rhombohedral Y4TeS2 (R-3m, no. 166) | r2SCAN+rVV10 | theoretical band gap with spin-orbit coupling: 0.00 eV